At the HSE06 ΔSCF on r²SCAN+rVV10 geometries level, a C atom (in a molecule with no bond to the surface; bonded to 3 H and C; one of 2 alike) of intact adsorbed iPrOH on am-SiO₂ with a surface OH concentration of 4.1 per nm² (coverage 0.69 per nm²) (remark: not checked against measurements; one small patch, and a learned potential made the glass; the surface is metastable, as it has a lower form) shows a core-level C 1s binding-energy shift relative to C bonded to 3 H and C in gaseous iPrOH, a mean over 2 such atoms of -0.53 eV.